Simulation summary

| Formula | Space group | Method | Remark | Highest-frequency Γ mode without LO–TO splitting [cm⁻¹] |
|---|---|---|---|---|
| Pb₂O₃ | R-3 | r2SCAN+rVV10 | without LO-TO splitting | 549 |
| Bi₂Mn₂Ba₂O | P6₃/mmc | r2SCAN+rVV10 | without LO-TO splitting | 619 |
| MnSr₂Si₂O₇ | P-42₁m | r2SCAN+U | without LO-TO splitting | 1013 |
| TbNaS₂ | R-3m | DFT (r2SCAN) | without LO-TO splitting | 278 |
| BaRu2O6 | P-31m | PBEsol+U | without LO-TO splitting | 647 |
| Sn₃P₂O₈ | P2₁/c | DFT (r2SCAN) | without LO-TO splitting | 1137 |
| ordered CuIn₀.₅Al₀.₅Te₂ | I-42m | r2SCAN+rVV10 | without LO-TO splitting | 332 |
| K2SeO4 | Pnma | DFT (r2SCAN) | has imaginary modes; without LO-TO splitting | 904 |
| Al₈Cu₄Yb | I4/mmm | DFT (r2SCAN) | without LO-TO splitting | 393 |
| Cu2ZnGeTeS3 | Cm | DFT (r2SCAN) | without LO-TO splitting | 351 |
| NbAu₃Te₄ | P-43m | r2SCAN+rVV10 | without LO-TO splitting | 225 |
| C₂₄H₂₀BNa | I-42m | r2SCAN+rVV10 | has imaginary modes; without LO-TO splitting | 3195 |
| HfCu₂Ca₂S₅ | C2/m | DFT (r2SCAN) | without LO-TO splitting | 334 |
| beta-Hg₃K₂Ge₂S₈ | - | r2SCAN+rVV10 | without LO-TO splitting | 417 |
| In₈IrLa₂ | P4/mmm | DFT (r2SCAN) | without LO-TO splitting | 173 |
| Mn₂Pr₂O₃Se₂ | I4/mmm | DFT (r2SCAN) | without LO-TO splitting | 470 |
| C8H22Al2F2N2O8P2 | P-1 | r2SCAN+rVV10 | without LO-TO splitting | 3148 |
| Hf2Ir | Fd-3m | DFT (r2SCAN) | has imaginary modes; without LO-TO splitting | 163 |
| RbIO3 | R3m | DFT (r2SCAN) | without LO-TO splitting | 754 |
| Sr2VO4Cl | Pbcm | DFT (r2SCAN) | without LO-TO splitting | 896 |
| ordered Mg₀.₂₅Cd₀.₂₅Zn₀.₅S | I-42m | DFT (r2SCAN) | without LO-TO splitting | 372 |
| MnGa2MoO6 | C2/c | r2SCAN+U | without LO-TO splitting | 758 |
| gillespite II (FeBaSi₄O₁₀) | - | r2SCAN+U | without LO-TO splitting | 1177 |
| YSr₂F₈ | P-1 | DFT (r2SCAN) | has imaginary modes; without LO-TO splitting | 450 |
| NaSO₂ | P2/c | DFT (r2SCAN) | without LO-TO splitting | 1074 |
| SnS₂C₂N₂ | P-1 | r2SCAN+rVV10 | without LO-TO splitting | 2146 |
| Ni₃Mg₂O₈ | C2/m | r2SCAN+U | without LO-TO splitting | 698 |
| Mn₂YSi₂ | I4/mmm | DFT (r2SCAN) | without LO-TO splitting | 375 |
| Ba₂GeTe₅ | Cm | r2SCAN+rVV10 | without LO-TO splitting | 239 |
| BaLa2Ta2N6 | I4/mmm | DFT (r2SCAN) | without LO-TO splitting | 796 |
| Tb3Si2S8I | C2/c | DFT (r2SCAN) | without LO-TO splitting | 577 |
| Sc3In3ZrSe8 | R-3m | r2SCAN+rVV10 | without LO-TO splitting | 276 |